{"formula": "SrBiO2I", "sg": "Cmcm, #63", "case": "at T = 600 K", "xc": "r2SCAN", "lattice thermal conductivity [W m⁻¹ K⁻¹]": 1.6, "lattice thermal conductivity without isotope scattering [W m⁻¹ K⁻¹]": 1.6, "polycrystalline lattice thermal conductivity (100 nm grain size) [W m⁻¹ K⁻¹]": 1.4, "lattice thermal diffusivity (D_lat) [mm²/s]": 0.93, "heat capacity at constant volume (Cv) [MJ/(m³ K)]": 1.72, "specific-heat-weighted anharmonic phonon linewidth in percent of frequency": 5.1}
{"formula": "HgMoO4", "sg": "C2/c", "case": "at 600 K", "xc": "r2SCAN", "lattice thermal conductivity [W m⁻¹ K⁻¹]": 1.6, "lattice thermal conductivity without isotope scattering [W m⁻¹ K⁻¹]": 1.6, "polycrystalline lattice thermal conductivity (100 nm grain size) [W m⁻¹ K⁻¹]": 1.4, "lattice thermal diffusivity (D_lat) [mm²/s]": 0.57, "heat capacity at constant volume (Cv) [MJ/(m³ K)]": 2.76, "specific-heat-weighted anharmonic phonon linewidth in percent of frequency": 5.6}
{"formula": "YNbO4", "sg": "P2/c, #13", "case": "at T = 600 K", "xc": "r2SCAN", "κ_lat (a axis) [W m⁻¹ K⁻¹]": 3.7, "lattice thermal conductivity κl in the b direction [W m⁻¹ K⁻¹]": 3.0, "phonon thermal conductivity parallel to c [W m⁻¹ K⁻¹]": 3.9}
{"formula": "Lu15ScO24", "sg": "C2, #5", "case": "at T = 600 K", "xc": "r2SCAN", "κ_lat (a axis) [W m⁻¹ K⁻¹]": 4.9, "lattice thermal conductivity κl in the b direction [W m⁻¹ K⁻¹]": 5.1, "phonon thermal conductivity parallel to c [W m⁻¹ K⁻¹]": 5.2}
{"formula": "Sr3US6", "sg": "R-3c, #167", "case": "at T = 600 K", "xc": "r2SCAN+rVV10", "lattice thermal conductivity [W m⁻¹ K⁻¹]": 0.93, "lattice thermal conductivity without isotope scattering [W m⁻¹ K⁻¹]": 0.93, "polycrystalline lattice thermal conductivity (100 nm grain size) [W m⁻¹ K⁻¹]": 0.82, "lattice thermal diffusivity (D_lat) [mm²/s]": 0.61, "heat capacity at constant volume (Cv) [MJ/(m³ K)]": 1.51, "specific-heat-weighted anharmonic phonon linewidth in percent of frequency": 5.5}
{"formula": "AlCr5S8", "sg": "F-43m", "case": "at 600 K", "xc": "r2SCAN", "lattice thermal conductivity [W m⁻¹ K⁻¹]": 7.5, "lattice thermal conductivity without isotope scattering [W m⁻¹ K⁻¹]": 7.5, "polycrystalline lattice thermal conductivity (100 nm grain size) [W m⁻¹ K⁻¹]": 4.2, "lattice thermal diffusivity (D_lat) [mm²/s]": 3.4, "heat capacity at constant volume (Cv) [MJ/(m³ K)]": 2.20, "specific-heat-weighted anharmonic phonon linewidth in percent of frequency": 1.5}
{"formula": "Al2SbAs", "sg": "I-42d", "case": "at 300 K", "xc": "r2SCAN+rVV10", "lattice thermal conductivity [W m⁻¹ K⁻¹]": 42, "lattice thermal conductivity without isotope scattering [W m⁻¹ K⁻¹]": 42, "polycrystalline lattice thermal conductivity (100 nm grain size) [W m⁻¹ K⁻¹]": 12, "lattice thermal diffusivity (D_lat) [mm²/s]": 29, "heat capacity at constant volume (Cv) [MJ/(m³ K)]": 1.44, "specific-heat-weighted anharmonic phonon linewidth in percent of frequency": 0.24}
{"formula": "CoMn2SiO4", "sg": "Cm, #8", "case": "at T = 600 K", "xc": "r2SCAN+U", "κ_lat (a axis) [W m⁻¹ K⁻¹]": 1.9, "lattice thermal conductivity κl in the b direction [W m⁻¹ K⁻¹]": 2.0, "phonon thermal conductivity parallel to c [W m⁻¹ K⁻¹]": 1.6}
{"formula": "NiSnF6", "sg": "R-3", "case": "at 600 K", "xc": "r2SCAN+U", "lattice thermal conductivity [W m⁻¹ K⁻¹]": 3.5, "lattice thermal conductivity without isotope scattering [W m⁻¹ K⁻¹]": 3.5, "polycrystalline lattice thermal conductivity (100 nm grain size) [W m⁻¹ K⁻¹]": 3.0, "lattice thermal diffusivity (D_lat) [mm²/s]": 1.1, "heat capacity at constant volume (Cv) [MJ/(m³ K)]": 3.04, "specific-heat-weighted anharmonic phonon linewidth in percent of frequency": 5.9}
{"formula": "La2O2(SO4)", "sg": "C2/c, #15", "case": "at T = 300 K", "xc": "r2SCAN", "lattice thermal conductivity [W m⁻¹ K⁻¹]": 3.4, "lattice thermal conductivity without isotope scattering [W m⁻¹ K⁻¹]": 3.4, "polycrystalline lattice thermal conductivity (100 nm grain size) [W m⁻¹ K⁻¹]": 2.7, "lattice thermal diffusivity (D_lat) [mm²/s]": 1.6, "heat capacity at constant volume (Cv) [MJ/(m³ K)]": 2.18, "specific-heat-weighted anharmonic phonon linewidth in percent of frequency": 2.2}
{"formula": "ordered Mg0.75Hg0.25Te", "sg": "P-43m, #215", "case": "at T = 300 K", "xc": "r2SCAN+rVV10", "lattice thermal conductivity [W m⁻¹ K⁻¹]": 2.2, "lattice thermal conductivity without isotope scattering [W m⁻¹ K⁻¹]": 2.3, "polycrystalline lattice thermal conductivity (100 nm grain size) [W m⁻¹ K⁻¹]": 1.5, "lattice thermal diffusivity (D_lat) [mm²/s]": 1.9, "heat capacity at constant volume (Cv) [MJ/(m³ K)]": 1.17, "specific-heat-weighted anharmonic phonon linewidth in percent of frequency": 1.9}
{"formula": "1T-ZrS2", "case": "at T = 300 K", "measured": "thermal conductivity = 2.22 W/(m K)", "xc": "r2SCAN+rVV10", "κ_lat (a axis) [W m⁻¹ K⁻¹]": 17, "lattice thermal conductivity κl in the b direction [W m⁻¹ K⁻¹]": 17, "phonon thermal conductivity parallel to c [W m⁻¹ K⁻¹]": 3.5}
{"formula": "NiPd3Si4", "sg": "P21/m, #11", "case": "at T = 600 K", "xc": "r2SCAN", "remark": "metallic, and in good metals electrons carry most of the heat; by r2SCAN, their part is 44 W/(m K) at 300 K; the lattice part leaves out scattering by electrons, so may be too high", "κ_lat (a axis) [W m⁻¹ K⁻¹]": 2.7, "lattice thermal conductivity κl in the b direction [W m⁻¹ K⁻¹]": 2.3, "phonon thermal conductivity parallel to c [W m⁻¹ K⁻¹]": 2.3}
{"formula": "CrVMo2O6", "sg": "R3", "case": "at 600 K", "xc": "r2SCAN+U", "lattice thermal conductivity [W m⁻¹ K⁻¹]": 11, "lattice thermal conductivity without isotope scattering [W m⁻¹ K⁻¹]": 11, "polycrystalline lattice thermal conductivity (100 nm grain size) [W m⁻¹ K⁻¹]": 7.4, "lattice thermal diffusivity (D_lat) [mm²/s]": 3.2, "heat capacity at constant volume (Cv) [MJ/(m³ K)]": 3.49, "specific-heat-weighted anharmonic phonon linewidth in percent of frequency": 1.8}
{"formula": "Sn3O4", "sg": "P42/mbc, #135", "case": "at T = 300 K", "xc": "r2SCAN", "κ_lat (a axis) [W m⁻¹ K⁻¹]": 5.3, "lattice thermal conductivity κl in the b direction [W m⁻¹ K⁻¹]": 5.3, "phonon thermal conductivity parallel to c [W m⁻¹ K⁻¹]": 11}
{"formula": "Ba2CaCuGa2F14", "sg": "C2/c, #15", "case": "at T = 300 K", "xc": "r2SCAN", "lattice thermal conductivity [W m⁻¹ K⁻¹]": 1.2, "lattice thermal conductivity without isotope scattering [W m⁻¹ K⁻¹]": 1.2, "polycrystalline lattice thermal conductivity (100 nm grain size) [W m⁻¹ K⁻¹]": 1.1, "lattice thermal diffusivity (D_lat) [mm²/s]": 0.47, "heat capacity at constant volume (Cv) [MJ/(m³ K)]": 2.64, "specific-heat-weighted anharmonic phonon linewidth in percent of frequency": 4.2}
{"formula": "LaSiBO5 stillwellite", "sg": "P31, #144", "case": "at T = 600 K", "xc": "r2SCAN", "lattice thermal conductivity [W m⁻¹ K⁻¹]": 2.4, "lattice thermal conductivity without isotope scattering [W m⁻¹ K⁻¹]": 2.4, "polycrystalline lattice thermal conductivity (100 nm grain size) [W m⁻¹ K⁻¹]": 2.1, "lattice thermal diffusivity (D_lat) [mm²/s]": 0.78, "heat capacity at constant volume (Cv) [MJ/(m³ K)]": 3.06, "specific-heat-weighted anharmonic phonon linewidth in percent of frequency": 3.3}
{"formula": "MgV2O5", "sg": "Cmcm", "case": "at 300 K", "xc": "r2SCAN+U", "κ_lat (a axis) [W m⁻¹ K⁻¹]": 7.2, "lattice thermal conductivity κl in the b direction [W m⁻¹ K⁻¹]": 4.8, "phonon thermal conductivity parallel to c [W m⁻¹ K⁻¹]": 7.3}
{"formula": "BaNb2O6", "sg": "C2/m, #12", "case": "at T = 600 K", "xc": "r2SCAN", "κ_lat (a axis) [W m⁻¹ K⁻¹]": 1.8, "lattice thermal conductivity κl in the b direction [W m⁻¹ K⁻¹]": 2.7, "phonon thermal conductivity parallel to c [W m⁻¹ K⁻¹]": 1.3}
{"formula": "Mg2TeSe", "sg": "I-42d", "case": "at 300 K", "xc": "r2SCAN+rVV10", "κ_lat (a axis) [W m⁻¹ K⁻¹]": 10, "lattice thermal conductivity κl in the b direction [W m⁻¹ K⁻¹]": 10, "phonon thermal conductivity parallel to c [W m⁻¹ K⁻¹]": 9.7}
{"formula": "Cr2O3", "sg": "R-3c", "case": "at 600 K", "xc": "r2SCAN+U", "lattice thermal conductivity [W m⁻¹ K⁻¹]": 23, "lattice thermal conductivity without isotope scattering [W m⁻¹ K⁻¹]": 23, "polycrystalline lattice thermal conductivity (100 nm grain size) [W m⁻¹ K⁻¹]": 14, "lattice thermal diffusivity (D_lat) [mm²/s]": 5.9, "heat capacity at constant volume (Cv) [MJ/(m³ K)]": 3.88, "specific-heat-weighted anharmonic phonon linewidth in percent of frequency": 1.1}
{"formula": "Ba2P7Cl", "sg": "P21/m", "case": "at 300 K", "xc": "r2SCAN+rVV10", "κ_lat (a axis) [W m⁻¹ K⁻¹]": 0.51, "lattice thermal conductivity κl in the b direction [W m⁻¹ K⁻¹]": 0.45, "phonon thermal conductivity parallel to c [W m⁻¹ K⁻¹]": 0.57}
{"formula": "BaSnF6", "sg": "R-3, #148", "case": "at T = 300 K", "xc": "r2SCAN", "κ_lat (a axis) [W m⁻¹ K⁻¹]": 1.8, "lattice thermal conductivity κl in the b direction [W m⁻¹ K⁻¹]": 1.8, "phonon thermal conductivity parallel to c [W m⁻¹ K⁻¹]": 2.4}
{"formula": "AgGa5S8", "sg": "P-42m", "case": "at 300 K", "xc": "r2SCAN", "lattice thermal conductivity [W m⁻¹ K⁻¹]": 4.0, "lattice thermal conductivity without isotope scattering [W m⁻¹ K⁻¹]": 4.0, "polycrystalline lattice thermal conductivity (100 nm grain size) [W m⁻¹ K⁻¹]": 2.6, "lattice thermal diffusivity (D_lat) [mm²/s]": 2.3, "heat capacity at constant volume (Cv) [MJ/(m³ K)]": 1.70, "specific-heat-weighted anharmonic phonon linewidth in percent of frequency": 1.7}